Simulation summary

- GaNbO3 in C2/m: r2SCAN meta-GGA density 4.84 g/cm³, energy above competing phases 68 meV/atom, cohesive energy 5.87 eV/atom
- Sr2Mg3S5 in Pmn2_1: r2SCAN meta-GGA density 2.74 g/cm³, cohesive energy 4.29 eV/atom
- RuSnSi2As5 in Pbca: r2SCAN+rVV10 density 5.71 g/cm³, energy above competing phases 90 meV/atom, cohesive energy 4.04 eV/atom
- BiRu2O5 in P2_1/c: r2SCAN+rVV10 density 8.99 g/cm³, energy above competing phases 51 meV/atom, cohesive energy 4.95 eV/atom, states at Fermi level 0.39 per eV per atom
- Sr2HfZn in P4/nmm: r2SCAN meta-GGA density 4.81 g/cm³, energy above competing phases 12 meV/atom, cohesive energy 2.97 eV/atom, states at Fermi level 0.49 per eV per atom
- MgCo2Ge2 in I4/mmm: r2SCAN meta-GGA density 6.49 g/cm³, energy above competing phases 84 meV/atom, cohesive energy 3.87 eV/atom, states at Fermi level 0.38 per eV per atom
- Y4O5 in C2/m: r2SCAN+rVV10 density 5.29 g/cm³, energy above competing phases 43 meV/atom, cohesive energy 7.10 eV/atom, states at Fermi level 0.05 per eV per atom
- Li7O2 in Pmmn: r2SCAN meta-GGA density 1.15 g/cm³, energy above competing phases 53 meV/atom, cohesive energy 3.13 eV/atom, states at Fermi level 0.14 per eV per atom
- HfMnAs in Pnma: r2SCAN meta-GGA density 10.71 g/cm³, energy above competing phases 5 meV/atom, cohesive energy 4.92 eV/atom, states at Fermi level 0.56 per eV per atom
- Mg5P2Te2 in P-3m1: r2SCAN+rVV10 density 3.16 g/cm³, energy above competing phases 142 meV/atom, cohesive energy 3.12 eV/atom
- Ba2NiSbO6 in R-3m: r2SCAN meta-GGA density 6.52 g/cm³, energy above competing phases 0 meV/atom, cohesive energy 5.01 eV/atom
- Si13CO28 in I-4: PBE0 density 2.29 g/cm³, energy above competing phases 51 meV/atom
- Ga2N in P222_1: r2SCAN meta-GGA density 6.01 g/cm³, energy above competing phases 35 meV/atom, cohesive energy 3.89 eV/atom, states at Fermi level 0.08 per eV per atom
- GaRuO3 in P-3m1: r2SCAN meta-GGA density 6.85 g/cm³, energy above competing phases 352 meV/atom, cohesive energy 4.76 eV/atom, states at Fermi level 0.19 per eV per atom
- V2Mn2C in P4/nmm: r2SCAN meta-GGA density 6.33 g/cm³, energy above competing phases 43 meV/atom, cohesive energy 5.01 eV/atom, states at Fermi level 0.57 per eV per atom
- B2 nitinol in Pm-3m: r2SCAN meta-GGA density 6.63 g/cm³, cohesive energy 5.00 eV/atom, states at Fermi level 1.228 per eV per atom; vs lab value: density = 6.45 g/cm³ (high-temperature phase, Nitinol, near-equiatomic)